DFT results

Calculations on the reaction Mo(CO)6 → Mo(CO)5* + CO on bare noncrystalline HfO2 (lateral cell area: 1.19 nm²) with rev-vdW-DF2//r2SCAN+rVV10 (remark: not checked against measurements; one patch of a glass that a learned potential made) yield a reaction energy (from the separated reactants to the adsorbed products) of -0.45 eV and a reaction energy (from the separated reactants to the separated products) of -0.28 eV.